Sc4Cr2O9 (P-3c1), temperature: 300 by r2SCAN -> relative weight of four-phonon processes in the scattering of heat-conducting phonons at 300 K (r2SCAN Boltzmann transport) 3.3 %, κ-weighted median phonon MFP (r2SCAN, BTE, 300 K) 69.6 nm
rhombohedral Bi3AsS3 (R3m), temperature: 300 by r2SCAN+rVV10 -> relative weight of four-phonon processes in the scattering of heat-conducting phonons at 300 K (r2SCAN Boltzmann transport) 12.6 %, κ-weighted median phonon MFP (r2SCAN, BTE, 300 K) 23.8 nm
orthorhombic Ba3InN (Amm2), temperature: 300 by r2SCAN -> relative weight of four-phonon processes in the scattering of heat-conducting phonons at 300 K (r2SCAN Boltzmann transport) 13.7 %, κ-weighted median phonon MFP (r2SCAN, BTE, 300 K) 5.0 nm
monoclinic NiVO4 (C2/c), temperature: 300 by r2SCAN -> relative weight of four-phonon processes in the scattering of heat-conducting phonons at 300 K (r2SCAN Boltzmann transport) 3.3 %, κ-weighted median phonon MFP (r2SCAN, BTE, 300 K) 37.0 nm
rhombohedral scandium chromite (R3c), temperature: 300 by r2SCAN -> relative weight of four-phonon processes in the scattering of heat-conducting phonons at 300 K (r2SCAN Boltzmann transport) 2.4 %, κ-weighted median phonon MFP (r2SCAN, BTE, 300 K) 66.4 nm
orthorhombic CaGaP (Cmcm), temperature: 300 by r2SCAN -> relative weight of four-phonon processes in the scattering of heat-conducting phonons at 300 K (r2SCAN Boltzmann transport) 4.5 %, κ-weighted median phonon MFP (r2SCAN, BTE, 300 K) 33.1 nm
TlY5Te5 (Cm), temperature: 300 by r2SCAN -> relative weight of four-phonon processes in the scattering of heat-conducting phonons at 300 K (r2SCAN Boltzmann transport) 6.0 %, κ-weighted median phonon MFP (r2SCAN, BTE, 300 K) 46.7 nm
rhombohedral Ge2Te3 (R-3m), temperature: 300 by r2SCAN+rVV10 -> relative weight of four-phonon processes in the scattering of heat-conducting phonons at 300 K (r2SCAN Boltzmann transport) 8.0 %, κ-weighted median phonon MFP (r2SCAN, BTE, 300 K) 10.8 nm